Nb3Al2 (P4/mbm) by r2SCAN meta-GGA => wavenumber of the lowest-lying optical phonon at the Brillouin zone centre (negative if imaginary) 105.4 1/cm
tetragonal YC2 (I4/mmm), +2% biaxial strain in the (001) plane by SOGGA => wavenumber of the lowest-lying optical phonon at the Brillouin zone centre (negative if imaginary) 312.7 1/cm
HfAg2In (Fm-3m) by DFT (PBEsol) => wavenumber of the lowest-lying optical phonon at the Brillouin zone centre (negative if imaginary) 111.6 1/cm, mean free path l_e of conduction electrons at 300 K 7.721 nm
LuCoIn5 (P4/mmm) by DFT (PBEsol) => wavenumber of the lowest-lying optical phonon at the Brillouin zone centre (negative if imaginary) 72.34 1/cm, phonon contribution to the basal-plane electrical resistivity at 300 K 11.47 μΩ cm, e-ph resistivity at 300 K (I ∥ c) 19.71 μΩ cm, electron-phonon mass enhancement parameter λ 0.229, mean free path l_e of conduction electrons at 300 K 13.56 nm
ordered Mg0.8Zn0.2Te (R3m) by r2SCAN meta-GGA => wavenumber of the lowest-lying optical phonon at the Brillouin zone centre (negative if imaginary) 25.88 1/cm
Pd4Mg3Al (I4/mmm) by DFT (PBEsol) => wavenumber of the lowest-lying optical phonon at the Brillouin zone centre (negative if imaginary) 104.5 1/cm, phonon contribution to the basal-plane electrical resistivity at 300 K 6.222 μΩ cm, e-ph resistivity at 300 K (I ∥ c) 5.535 μΩ cm, electron-phonon mass enhancement parameter λ 0.276, mean free path l_e of conduction electrons at 300 K 18.39 nm
Mg4HgS2Se3 (R3m) by r2SCAN meta-GGA => wavenumber of the lowest-lying optical phonon at the Brillouin zone centre (negative if imaginary) 22.60 1/cm
MgHf2Au3 (P4/mmm) by DFT (PBEsol) => wavenumber of the lowest-lying optical phonon at the Brillouin zone centre (negative if imaginary) 52.74 1/cm
Ag2MgGeS2Se2 (Fmm2) by r2SCAN meta-GGA => wavenumber of the lowest-lying optical phonon at the Brillouin zone centre (negative if imaginary) 40.23 1/cm
ZrNbGe2Sb2 (P4mm) by DFT (PBEsol) => wavenumber of the lowest-lying optical phonon at the Brillouin zone centre (negative if imaginary) 103.8 1/cm, phonon contribution to the basal-plane electrical resistivity at 300 K 19.17 μΩ cm, e-ph resistivity at 300 K (I ∥ c) 93.24 μΩ cm, electron-phonon mass enhancement parameter λ 0.213, mean free path l_e of conduction electrons at 300 K 11.25 nm
ordered Mg0.2Cd0.8Se (R3m), -2.4% (0001) biaxial strain by r2SCAN meta-GGA => wavenumber of the lowest-lying optical phonon at the Brillouin zone centre (negative if imaginary) 23.32 1/cm
La2RhTe (R-3m) by DFT (PBEsol) => wavenumber of the lowest-lying optical phonon at the Brillouin zone centre (negative if imaginary) 75.70 1/cm
HfGe2 (Fddd), lattice parameters set to TiGe2 values by r2SCAN meta-GGA => wavenumber of the lowest-lying optical phonon at the Brillouin zone centre (negative if imaginary) 115.7 1/cm
h-MgO (P63/mmc), at 8 GPa by DFT (PBEsol) => wavenumber of the lowest-lying optical phonon at the Brillouin zone centre (negative if imaginary) 296.8 1/cm, average κ_L at 300 K 96.17 W/m-K, in-plane (⊥ c) lattice thermal conductivity at 300 K 67.09 W/m-K, lattice contribution to the c-axis thermal conductivity at 300 K 154.3 W/m-K, mean phonon thermal conductivity κ_ph at 300 K, excluding phonon-isotope scattering 104.6 W/m-K [experiment: MgO (Fm-3m) at ambient pressure: thermal conductivity 38 W/(m K) (ceramic, 298 K), thermal conductivity 37.7 W/(m K) (298 K)]
HfTaN (P3m1), lattice parameters set to HfZrN values by PET-OMat-S (machine-learned potential) => wavenumber of the lowest-lying optical phonon at the Brillouin zone centre (negative if imaginary) 76.71 1/cm
ordered CaMgAu2Al0.5Ga0.5 (C222), -4.5% (010) biaxial strain by PET-OMat-S (machine-learned potential) => wavenumber of the lowest-lying optical phonon at the Brillouin zone centre (negative if imaginary) 24.06 1/cm